Compound & System & Theory & Remark & Arrhenius activation energy of the reaction from the adsorbed state (250 °C) [eV] & Log10 of the prefactor of the reaction from the adsorbed state in s⁻¹ (250 °C) & Log10 of the rate constant of the reaction from the adsorbed state in s⁻¹ (250 °C) & Log10 of the reverse rate constant in s⁻¹ (250 °C) & Log10 of the reaction probability per collision (250 °C) \\
\hline
Si-H-terminated α-cristobalite SiO2(101) (4.9 groups/nm²) & reaction Si-H* + SiMe3(NMe2) → Si-NMe2* + SiHMe3 (SiMe3(NMe2) = (dimethylamino)trimethylsilane), 1.63 nm² cell, gas at 10 Pa & transition-state theory on r2SCAN+rVV10 & this method missed its lab check on sticking probabilities & 1.42 & 10.1 & -3.7 & -6.3 & -17.6 \\